DFT results

[RPBE//PBE0-D3(BJ)] the gas-phase reaction AlH(CH3)I → Al(CH3) + HI (remark: the same calculation in ωB97M-V missed its lab check): reaction enthalpy at 298 K = 235.7 kJ mol⁻¹